NaCaNi2N2 in P42/nnm
functional: r²SCAN
V/N: 14 Å3/atom

FeIn₂SSe₃ in P4₁, no. 76
functional: r2SCAN+rVV10
V/N: 24 Å3/atom